Computed values

Compound  Space group  Method  Result
La2Ir4AlSn3  P-4m2  r2SCAN meta-GGA  interband part of Im ε(ω) at a photon energy of 0.5 eV 42; interband part of Im ε(ω) at a photon energy of 0.75 eV 42; interband part of Im ε(ω) at a photon energy of 1 eV 26; interband part of Im ε(ω) at a photon energy of 1.25 eV 27; interband part of Im ε(ω) at a photon energy of 1.5 eV 20; interband part of Im ε(ω) at a photon energy of 2 eV 17
Ta3BC2  I4/mmm  r2SCAN meta-GGA  interband part of Im ε(ω) at a photon energy of 3 eV 9.4; interband part of Im ε(ω) at a photon energy of 5 eV 14
Ga-Al-Sn compound Ga2Al2Sn  P4/mbm  r2SCAN meta-GGA  interband part of Im ε(ω) at a photon energy of 0.5 eV 222; interband part of Im ε(ω) at a photon energy of 0.75 eV 157; interband part of Im ε(ω) at a photon energy of 1 eV 110; interband part of Im ε(ω) at a photon energy of 1.25 eV 65; interband part of Im ε(ω) at a photon energy of 1.5 eV 45; interband part of Im ε(ω) at a photon energy of 2 eV 18
Mg-Zr-Zn compound MgZrZn3  Cmcm  r2SCAN meta-GGA  interband part of Im ε(ω) at a photon energy of 3 eV 15; interband part of Im ε(ω) at a photon energy of 5 eV 7.0
Hf2Rh3In2  R-3m  r2SCAN meta-GGA  interband part of Im ε(ω) at a photon energy of 0.5 eV 27; interband part of Im ε(ω) at a photon energy of 0.75 eV 32; interband part of Im ε(ω) at a photon energy of 1 eV 28; interband part of Im ε(ω) at a photon energy of 1.25 eV 23; interband part of Im ε(ω) at a photon energy of 1.5 eV 17; interband part of Im ε(ω) at a photon energy of 2 eV 19
CaNi9Si2  I41/amd  r2SCAN meta-GGA  interband part of Im ε(ω) at a photon energy of 0.5 eV 80; interband part of Im ε(ω) at a photon energy of 0.75 eV 59; interband part of Im ε(ω) at a photon energy of 1 eV 48; interband part of Im ε(ω) at a photon energy of 1.25 eV 36; interband part of Im ε(ω) at a photon energy of 1.5 eV 31; interband part of Im ε(ω) at a photon energy of 2 eV 23
Ca-Cu-Ga compound Ca2Cu4Ga3  Cmce  r2SCAN meta-GGA  interband part of Im ε(ω) at a photon energy of 3 eV 6.2; interband part of Im ε(ω) at a photon energy of 5 eV 6.3
HgSn2Bi2  C2/m  r2SCAN+rVV10  interband part of Im ε(ω) at a photon energy of 0.5 eV 98; interband part of Im ε(ω) at a photon energy of 0.75 eV 66; interband part of Im ε(ω) at a photon energy of 1 eV 67; interband part of Im ε(ω) at a photon energy of 1.25 eV 57; interband part of Im ε(ω) at a photon energy of 1.5 eV 40; interband part of Im ε(ω) at a photon energy of 2 eV 19
Sr-Ru-Ir-Ga compound SrRuIr2Ga4  R-3m  r2SCAN meta-GGA  interband part of Im ε(ω) at a photon energy of 0.5 eV 14; interband part of Im ε(ω) at a photon energy of 0.75 eV 23; interband part of Im ε(ω) at a photon energy of 1 eV 28; interband part of Im ε(ω) at a photon energy of 1.25 eV 23; interband part of Im ε(ω) at a photon energy of 1.5 eV 22; interband part of Im ε(ω) at a photon energy of 2 eV 17
Mg-Pd-Sn compound MgPd14Sn  P4/mmm  r2SCAN meta-GGA  interband part of Im ε(ω) at a photon energy of 0.5 eV 94; interband part of Im ε(ω) at a photon energy of 0.75 eV 65; interband part of Im ε(ω) at a photon energy of 1 eV 45; interband part of Im ε(ω) at a photon energy of 1.25 eV 34; interband part of Im ε(ω) at a photon energy of 1.5 eV 27; interband part of Im ε(ω) at a photon energy of 2 eV 18
Sc-Zr-Ru compound Sc3ZrRu  C2/m  r2SCAN meta-GGA  interband part of Im ε(ω) at a photon energy of 0.5 eV 62; interband part of Im ε(ω) at a photon energy of 0.75 eV 48; interband part of Im ε(ω) at a photon energy of 1 eV 34; interband part of Im ε(ω) at a photon energy of 1.25 eV 29; interband part of Im ε(ω) at a photon energy of 1.5 eV 25; interband part of Im ε(ω) at a photon energy of 2 eV 20
LaRhGa  P4/nmm  r2SCAN meta-GGA  interband part of Im ε(ω) at a photon energy of 0.5 eV 27; interband part of Im ε(ω) at a photon energy of 0.75 eV 32; interband part of Im ε(ω) at a photon energy of 1 eV 25; interband part of Im ε(ω) at a photon energy of 1.25 eV 21; interband part of Im ε(ω) at a photon energy of 1.5 eV 25; interband part of Im ε(ω) at a photon energy of 2 eV 20